compound, space group, observed, method, ΔE_f [eV/atom]
Cs4Pt, Cmcm, -, r2SCAN, -0.1
Ge2As2S7, Pna21, -, r2SCAN, -0.3
NaMgBSe3, Pnma, -, HSEsol, -0.8
ZnThN2, Cm, -, HSE06, -0.9
Sc2S3, Fddd, formation enthalpy = -1171.5 kJ/mol (298 K), r2SCAN+rVV10, -2.2
LiLu2AgMg8S12, Pm, -, r2SCAN, -1.7
HfS3, P21/m, -, HSE06+D3, -1.4
Mg3CdZn2Te6, Cm, -, r2SCAN+rVV10, -0.8
Li4Mg2GaAl, R3m, -, r2SCAN, -0.1
CuBe2BSe4, I-42m, -, r2SCAN, -0.6
CsLuHgTe3, Cmcm, -, HSEsol, -1.1
ZnB4N4, P-3m1, -, r2SCAN+rVV10, -1.2